Relaxed structures from a DFT study of a free-standing 3.01 nm thick (111) film of TiAl (P4/mmm); indices of the four-atom cell, 13 atomic layers

They can include metastable forms, forms that only their symmetry keeps from distorting, and reference structures, such as a clean host or a free molecule. Many lattices were held, and may come from another functional.

A film (13 Al and 13 Ti atoms), relaxed in PBEsol:
26
Lattice="2.8119 0 0 0 4.9412 0 0 0 42.7" pbc="T T F"
Al 0 2.219 7.494
Ti 1.406 4.679 7.632
Al 0 3.765 9.838
Ti 1.406 1.296 9.854
Al 0 0.419 12.148
Ti 1.406 2.891 12.135
Al 0 2.008 14.44
Ti 1.406 4.468 14.45
Ti 1.406 1.144 16.744
Al 0 3.613 16.748
Al 0 0.278 19.048
Ti 1.406 2.746 19.049
Al 0 1.882 21.35
Ti 1.406 4.352 21.35
Ti 1.406 1.017 23.651
Al 0 3.485 23.652
Al 0 0.15 25.952
Ti 1.406 2.619 25.956
Al 0 1.756 28.26
Ti 1.406 4.236 28.25
Ti 1.406 0.872 30.565
Al 0 3.344 30.552
Ti 1.406 2.468 32.846
Al 0 4.94 32.862
Ti 1.406 4.026 35.068
Al 0 1.544 35.206

A film (13 Al and 13 Ti atoms), relaxed in r2SCAN:
26
Lattice="2.8119 0 0 0 4.9412 0 0 0 42.7" pbc="T T F"
Al 0 2.212 7.432
Ti 1.406 4.668 7.541
Ti 1.406 1.297 9.8
Al 0 3.768 9.776
Al 0 0.425 12.105
Ti 1.406 2.898 12.09
Al 0 2.016 14.408
Ti 1.406 4.478 14.415
Ti 1.406 1.153 16.722
Al 0 3.621 16.726
Al 0 0.281 19.036
Ti 1.406 2.751 19.038
Al 0 1.882 21.35
Ti 1.406 4.352 21.35
Ti 1.406 1.013 23.662
Al 0 3.482 23.664
Al 0 0.142 25.974
Ti 1.406 2.611 25.978
Al 0 1.748 28.292
Ti 1.406 4.227 28.285
Ti 1.406 0.865 30.61
Al 0 3.338 30.595
Ti 1.406 2.467 32.9
Al 0 4.937 32.924
Ti 1.406 4.036 35.159
Al 0 1.552 35.268

A film (13 Al and 13 Ti atoms, net moment 3.1 μB), relaxed in r2SCAN:
26
Lattice="2.8119 0 0 0 4.9412 0 0 0 42.7" pbc="T T F"
Al 0 2.251 7.399
Ti 1.406 4.699 7.556
Ti 1.406 1.267 9.792
Al 0 3.744 9.779
Al 0 0.418 12.106
Ti 1.406 2.892 12.096
Al 0 2.015 14.41
Ti 1.406 4.478 14.416
Ti 1.406 1.149 16.724
Al 0 3.619 16.727
Al 0 0.28 19.037
Ti 1.406 2.75 19.038
Al 0 1.882 21.35
Ti 1.406 4.352 21.35
Ti 1.406 1.014 23.662
Al 0 3.484 23.663
Al 0 0.144 25.973
Ti 1.406 2.614 25.976
Al 0 1.748 28.29
Ti 1.406 4.227 28.284
Ti 1.406 0.872 30.604
Al 0 3.346 30.594
Al 0 0.019 32.921
Ti 1.406 2.497 32.908
Ti 1.406 4.006 35.144
Al 0 1.512 35.301
